Ru(0001) (clean surface), reaction HfCp(NMe2)3 → C11H22HfN3* + H* (by C-H scission; HfCp(NMe2)3 = (cyclopentadienyl)tris(dimethylamido)hafnium) at a full inhibitor layer of benzenethiol (bound by PhSH → C6H5* + S* + ½ H2; 1.9 per nm²), 10 Pa gas pressure, 1.57 nm² cell
functional: transition-state theory on r2SCAN+rVV10
remark: not checked against measurements; a product has no bond to the surface, and might desorb; the inhibitors move aside, over an unknown barrier; with estimated vibrations
log10 of the back-reaction rate constant in s⁻¹ at 250 °C: 5.2

α-alumina (#167), Mo_Al, 1×10^20 uncharged defects per cm³, each with 3 unpaired electrons, mean over directions
functional: HSE06 (partly with r2SCAN force constants) + T-matrix and Boltzmann transport
remark: the same calculation in r2SCAN missed its lab check; leaves out scattering by the defect's spin or reorientation
lattice thermal conductivity at 300 K with defect scattering from the mass difference only: 30.2 W/(m·K)
lattice thermal conductivity κL at 300 K including only the force-constant perturbation of the defect: 34.3 W/(m·K)

gas-phase protolysis Ni(CH2CHCH2)Cp + N2H4 → Ni(NH2NH)Cp + CH3CHCH2
functional: transition-state theory with Eckart tunneling on ωB97M-V//ωB97X-D3(BJ)
remark: this method missed its lab check on rates
decadic logarithm of the fraction of reactive collisions in the infinite-pressure limit at 100 °C: -15.3
decadic logarithm of the fraction of reactive collisions in the infinite-pressure limit at 200 °C: -13.3
decadic logarithm of the fraction of reactive collisions in the infinite-pressure limit at 300 °C: -11.9
decadic logarithm of the fraction of reactive collisions in the infinite-pressure limit at 400 °C: -10.8

amorphous phase of In-Ga-Zn-O with 3:1:2 cation stoichiometry, O atom (bonded to 3 In; 3.51 Å from the defect) at interstitial H (charge -1; as a hydroxyl; nearest metals In at 2.7 Å, In at 2.8 Å, In at 2.8 Å, Ga at 2.9 Å and Zn at 3.3 Å)
functional: LAK on r2SCAN geometries
remark: such values missed their lab check; a learned potential made the glass; it may ionize in a larger cell; metals trap two of the electrons, and in HSE06 such forms are almost never as stable as charge +1
¹⁷O quadrupole coupling C_Q (eQV_zz/h): 5.77 MHz

clean Si(001)-2×1, reaction Si3H8(g) → SiH(SiH3)2* + H* (dissociative adsorption) at the two atoms of one dimer (bare Ge and bare Ge), 2.36 nm² cell
functional: HSE06-D3(BJ)//r2SCAN+rVV10
remark: r2SCAN+rVV10 missed its lab check on barriers
Ea from the adsorbed state: 0.55 eV
saddle-point energy relative to the separated reactants: -0.49 eV
reverse reaction barrier: 1.99 eV
overall energy barrier (largest rise from any state to a later one): 0.55 eV

amorphous In-Ga-Zn oxide (In:Ga:Zn = 1:1:2), Ga atom (bonded to 4 O; 3.41 Å from the defect) at an O vacancy (charge 0; the missing O was bonded to 1 In and 2 Ga; nearest metals Ga at 1.5 Å, Ga at 1.6 Å, In at 2.3 Å, Zn at 3.1 Å and Ga at 3.4 Å)
functional: DFT-r2SCAN
remark: not checked against measurements; a learned potential made the glass; with the core hole its sign may differ
initial-state gallium 1s core-electron binding energy minus its mean value in the film without defects: 0.07 eV
initial-state chemical shift of the Ga 1s XPS binding energy from the same atom's defect-free value: 0.04 eV

clean, stepped (001) surface of silicon (2×1, SB steps, rebonded edge), reaction AsH2C(CH3)3(g) → AsHC(CH3)3* + H* (dissociative adsorption) at two neighbouring rebonded atoms at a step's foot (bare Si and bare Si), 4.73 nm² simulation cell
functional: transition-state theory on HSE06-D3(BJ)//r2SCAN+rVV10
remark: r2SCAN+rVV10 missed its lab check on barriers; other bonds change too; the steps were kept buckled, though a level form with spins is lower in some methods
lg(k/s⁻¹), adsorbed state → TS, at 400 °C: 11.0
lg(k/s⁻¹), adsorbed state → TS, at 600 °C: 11.4
lg(k/s⁻¹), adsorbed state → TS, at 800 °C: 11.6
lg(k/s⁻¹), adsorbed state → TS, at 1000 °C: 11.8

CH₃N* → CH₂N* + H* step on the Si-terminated RhSi(011) slab (MnP prototype, axes b < a < c)
functional: rev-vdW-DF2
transition-state C–H bond length for the bond being broken: 1.54 Å
magnitude of the imaginary vibrational wavenumber at the saddle point, slab kept rigid: 852 cm⁻¹
net Bader charge of the adsorbate at the transition state: -1.18 e
zero-point energy contribution to the forward activation barrier: -0.13 eV

dried non-crystalline SiO₂ featuring exposed, strained Si sites and free OH groups at an areal density of 1.4 nm⁻², reaction O-H* + HfCl4 → O-HfCl3* + HCl at a full inhibitor layer of aniline (bound by aniline → C6H6N* + H*; 1.4 per nm²), less one molecule per cell,, 10 Pa gas pressure, 1.45 nm² cell
functional: transition-state theory on r2SCAN+rVV10
remark: not checked against measurements; one patch of a glass that a learned potential made; the slab has a lower form; with estimated vibrations
log10 A (s⁻¹), reaction from the adsorbed state, 250 °C: 13.3
log10(k/s⁻¹) from the adsorbed state at 250 °C: 0.9

wz-AlN:Mg,Ta with 25% Mg and 12.5% Ta as percentages of all cation sites, (0001) growth plane, -2% biaxial strain, one quasi-random Al₃₀Mg₁₂Ta₆N₄₈ simulation cell, free of domain walls
functional: DFT (LDA)
remark: not checked against measurements
piezoelectric tensor element e33: 1.70 C/m²
piezoelectric tensor element e31: -0.70 C/m²
piezoelectric tensor element e15: -0.48 C/m²
e31,eff of a substrate-clamped thin film: -1.43 C/m²

pseudomorphic Nb on monolayer MoS2, 2 monolayers
functional: r2SCAN+rVV10
workfunction: 4.21 eV
closest film–substrate contact to S, first film layer: 2.50 Å
average Bader charge of the first-layer atoms: 0.60 e
magnitude of the Hirshfeld spin moment per top-layer atom: 0.49 μB
top-layer d-band center, εd − EF: 0.85 eV

gas-phase ion-pair formation e⁻ + Rh(CO)(PMe3) → Rh(PMe3)⁻ + CO⁺ + e⁻
functional: B2GP-PLYP-D3(BJ)//ωB97X-D3(BJ)
remark: not checked against measurements
thermodynamic threshold (T = 0 K): 15.31 eV

amorphous phase of In-Ga-Zn-O with 1:3:6 cation stoichiometry, O atom (bonded to 1 In and 3 Zn; 3.41 Å from the defect) at an O vacancy holding one H (charge +1; as H on metal; the missing O was bonded to 2 Ga and 2 Zn; nearest metals Ga at 1.9 Å, Zn at 2.1 Å, Zn at 2.5 Å, Ga at 3.0 Å and Zn at 3.1 Å)
functional: DFT-r2SCAN
remark: not checked against measurements; a learned potential made the glass; without the cell's charged background, about 0.2 eV higher per unit of positive charge; with the core hole its sign may differ
initial-state oxygen 1s core-electron binding energy minus its mean value in the film without defects: -0.38 eV
initial-state chemical shift of the O 1s XPS binding energy from the same atom's defect-free value: -0.16 eV

unsupported 6-cation-layer (010) slab cleaved from ferroelectric o-Hf₀.₅Zr₀.₅O₂ (Pca21), c as the polar axis, Hf layers alternating with Zr layers, each surface carrying 2 adsorbed HCl per 27 Å²
functional: one-shot HSE06 on r2SCAN+rVV10 orbitals and geometries
remark: not checked against measurements; sensitive to the arrangement of H; the k-mesh can miss a band edge
χ (bulk CBM, two-surface average): 3.69 eV

water attack facilitated by H₃PO₄(aq) on the SiN_x model cluster SiF₃-NHSiH₃ with rupture of the Si–N bond, with 3 extra explicit water molecules and 1 M etchant, via an associative route
functional: LC-ωPBE-D3(BJ)/SMD//B3LYP-D4
remark: this method missed its lab check; in ωB97M-V/SMD it lies below a neighboring minimum, so is no barrier from that side
relative Gibbs energy of TS4 (hydrogen transfer, 25 °C, separated reactants taken as zero): -40.7 kJ mol⁻¹

an O vacancy in amorphous In-Ga-Zn oxide (In:Ga:Zn = 5:1:3), Fermi level at the conduction band minimum, against ½O2
functional: HISS
remark: a learned potential made the glass; not checked against measurements
std. dev. over samples of the combined lowest formation energy and long-range migration barrier, charge +2: 0.32 eV

Ga segregated at the Σ5 (210)[001] symmetric tilt grain boundary in fcc Ag, substitutional at an Ag site 2.5 Å from the GB plane, one solute per 0.75 nm²
functional: DFT-r2SCAN
remark: this method missed its lab check
E_seg relative to a substitutional site in bulk Ag (negative if bound): -0.29 eV

W(110) (clean surface), reaction Si2Cl6 → Si(SiCl3)Cl2* + Cl* at a full inhibitor layer of (dimethylamino)trimethylsilane (bound by SiMe3(NMe2) → SiC5H14N* + ½ H2; 2.0 per nm²), 1.48 nm² periodic slab model
functional: rev-vdW-DF2//r2SCAN+rVV10
remark: not checked against measurements; other bonds change too; the inhibitors move aside, over an unknown barrier
ΔE, separated reactants → adsorbed products: -3.34 eV

AuCu3-type Pd₃Y, r2SCAN-relaxed structure
functional: HSE06 + Boltzmann transport with a constant mean free path
remark: the same calculation in r2SCAN missed its lab check
low-field Hall coefficient R0 at T = 295 K: 1.27 ×10⁻¹⁰ m³/C

an isolated pair of neutral Be and B atoms, lowest electronic state found, classical scattering by the repulsive part of the potential, by centre-of-mass energy
functional: scalar-relativistic r2SCAN
remark: not checked against measurements
momentum-transfer cross section at 100 eV: 0.886 Å²
momentum-transfer cross section at 300 eV: 0.363 Å²
momentum-transfer cross section at 1000 eV: 0.114 Å²
momentum-transfer cross section at 3000 eV: 0.0299 Å²

Al-doped rutile TiO₂ with 2 Al replacing Ti and 1 O vacancy per 16 formula units, (110) layer lattice-matched by strain to MoO₂, lowest in energy of the arrangements tried, space group P1, parent rutile cell axes with a ≤ b, single domain under constant strain at 0 K
functional: DFT (LDA)
remark: the same calculation in r2SCAN+rVV10 missed its lab check; the rutile cell can't hold a distortion that may lower it; functionals disagree on whether it's polar; for one orientation of the dopants; the cell is polar, so this may be a frozen ferroelectric's response; undoped rutile TiO2 comes out much too soft
smallest principal static dielectric constant εs,min: 44.7
median eigenvalue of the static permittivity tensor εs: 207
max. principal static k-value: 298

amorphous InZnO_x (In/Zn = 1/3), Zn atom (bonded to 4 O; 2.82 Å from the defect) at an O vacancy holding two H (charge +2; as one H on metal and a hydroxyl; the missing O was bonded to 2 In and 2 Zn; nearest metals Zn at 1.8 Å, Zn at 2.3 Å, In at 2.5 Å, In at 2.6 Å and Zn at 2.8 Å)
functional: DFT-r2SCAN
remark: such values missed their lab check; a learned potential made the glass; the sign means little, as η is near 1
⁶⁷Zn C_Q: -21.7 MHz
EFG asymmetry parameter η: 1

gas-phase reaction of TiF₄ with (CH₃)₂NNH₂ to form Ti(CH₃N(CH₃)NH)F₃ by proton transfer and HF elimination
functional: PW6B95-D3(BJ)//ωB97X-D3(BJ)
remark: the same calculation in ωB97M-V missed its lab check on transition metals' reaction enthalpies
ΔH of reaction at 298 K: 30.0 kJ mol⁻¹

ScF₃(100) surface at a six-coordinate site, reaction Sc(CH3)* + 2 F* → Sc vacancy + ScF2(CH3)(g) at a top Sc atom (originally bonded to 6 F), in-plane supercell area: 1.62 nm2
functional: rev-vdW-DF2//r2SCAN+rVV10
remark: not checked against measurements; includes a rearrangement of the surface; the vacancy's form may be peculiar to r2SCAN+rVV10
E_des(etch product): 4.32 eV